First-principles data

We ran PBEsol ΔSCF on r2SCAN+rVV10 geometries on a Hf atom (in Cl3Hf; bonded to 3 Cl, and to O of the surface) of reacted HfCl4 (split into Cl3Hf (on O) and Cl (on Si)) on a-SiO2 (4.1 Si-CH3/nm²) (areal coverage of 0.69 per square nanometer) (remark: not checked against measurements; one small patch, and a learned potential made the glass; other products may be lower; less sure for a transition metal in a compound) and found that its ΔBE(Hf 4f7/2) vs. gas-phase HfCl4 (reference Hf bonded to 4 Cl) is -1.53 eV.
We ran r2SCAN ΔSCF on r2SCAN+rVV10 geometries on a surface Hf atom (bonded to 6 O, and to Cl of the adsorbate; 0.6 Å below the adsorbate-free surface's top heavy atom) beside intact adsorbed MoO2Cl2 on bare m-HfO2(001) surface (areal coverage of 0.95 per square nanometer) (remark: its lab check passed, but had no case like this; the surface is metastable, as it has a lower form; partly dissociated, with a bond stretched by over 18%; at best metastable, as a reacted form is lower; a bond of the surface opens; less sure for a transition metal in a compound) and found that its Hf 4f7/2 CLS relative to the substrate component is 0.07 eV, its initial-state contribution to the Hf 4f7/2 core-level shift relative to the substrate peak is -0.01 eV and its final-state contribution to the Hf 4f7/2 core-level shift relative to the substrate peak is 0.08 eV.
When a Hf atom (bonded to 4 I, and to 3 O of the surface) of intact adsorbed HfI4 on pristine (0001) facet of α-phase Al2O3 (areal coverage of 0.73 per square nanometer) is calculated with HSE06 ΔSCF on r2SCAN+rVV10 geometries (remark: not checked against measurements; at best metastable, as a reacted form is lower; less sure for a transition metal in a compound), the ΔBE(Hf 4f7/2) vs. gas-phase HfI4 (reference Hf bonded to 4 I) is -0.83 eV.
We ran r2SCAN ΔSCF on r2SCAN+rVV10 geometries on a Hf atom (bonded to 3 N and 5 C) of intact adsorbed HfCp(NMe2)3 on bare Cu(111) slab (areal coverage of 0.67 per square nanometer) (remark: not checked against measurements; less sure for a transition metal in a compound) and found that its core-level Hf 4f7/2 binding-energy shift (relative to Hf bonded to 3 N and 5 C in gaseous HfCp(NMe2)3, after adding the adsorbate-free surface's work function) is 0.61 eV, its initial-state part of the Hf 4f7/2 shift (relative to Hf bonded to 3 N and 5 C in gaseous HfCp(NMe2)3, after adding the adsorbate-free surface's work function) is 2.71 eV and its final-state (screening) part of the Hf 4f7/2 shift (relative to Hf bonded to 3 N and 5 C in gaseous HfCp(NMe2)3, after adding the adsorbate-free surface's work function) is -2.10 eV.
We ran r2SCAN ΔSCF on r2SCAN+rVV10 geometries on a Hf atom (bonded to 4 I, and to O and 2 Ru of the surface) of intact adsorbed HfI4 on Ru(0001), with a quarter layer of O in hcp hollows (2×2) (coverage 0.99 per nm²) (remark: not checked against measurements; partly dissociated, with a bond stretched by over 18%; a bond of the surface opens; less sure for a transition metal in a compound) and found that its hafnium 4f7/2 core-electron binding energy shift (ΔCEBE) from Hf bonded to 4 I in gaseous HfI4, after addition of the work function of the surface without adsorbate is -2.49 eV, its hafnium 4f7/2 chemical shift (initial-state part, relative to hafnium bonded to 4 I in HfI4 vapour, after adding the work function of the surface without adsorbates) is -0.36 eV and its screening contribution to the Hf 4f7/2 binding energy shift with respect to Hf bound to 4 I in gaseous HfI4, with the work function of the adsorbate-free surface added is -2.13 eV.